Computed values

Task: estimate the DFT-r2SCAN result for nitrogen interstitial at the coincident-site interface joining NiAl(110) to the Si-terminated 3C-SiC(111) face (site of lowest segregation energy, one solute atom per 1.16 nm², near-coincidence match of 10:14 surface cells, in-plane rotation 10.9°, misfit accommodated by straining SiC 1.4% and -0.6%) (remark: an idealized interface, with no sites tried inside the SiC).
Answer: distance between the nitrogen solute and its closest silicon neighbor 1.71 Å, distance between the nitrogen solute and its closest aluminum neighbor 1.83 Å, distance between the nitrogen solute and its closest nickel neighbor 2.00 Å, Bader charge of the N solute -2.25 e and N solute Voronoi volume 9.2 Å³

Task: estimate the DFT-r2SCAN result for N in an interstitial site at the (101) twin boundary of MnP-structured NiSi (optimal segregation site, A = 1.01 nm² per solute atom).
Answer: distance between the nitrogen solute and its closest silicon neighbor 1.77 Å, distance between the nitrogen solute and its closest nickel neighbor 1.94 Å, Bader charge of the N solute -2.31 e and N solute Voronoi volume 9.3 Å³